With r2SCAN+rVV10, we obtain for Pb₄(CO₃)Cl₆·H₂O [P2₁/m, monoclinic] a mean Bader atomic volume of lead of 21.8 Å3, a mean Bader atomic volume of hydrogen of 1.9 Å3, a mean Bader atomic volume of carbon of 3.3 Å3, a mean Bader atomic volume of oxygen of 14.3 Å3 and a mean Bader atomic volume of chlorine of 27.2 Å3.